First-principles data

formula	space group	case	theory	density of states within about 0.2 eV of the Fermi level [states/eV per atom]
In2Pd3Zn	P4/mmm	in the Mg2Pd3Zn lattice	optB88-vdW	0.393
NbGeAs	P4/nmm	-	LDA	0.325